Formula & Symmetry & Method & EFG tensor eigenvalue V$_{zz}$ for Fe [×10²¹ V/m²] & Fe quadrupolar asymmetry parameter η$_{Q}$ \\
\hline
FeLa$_{6}$ & No. 62 & DFT (r2SCAN) & 1.51 & 0.88 \\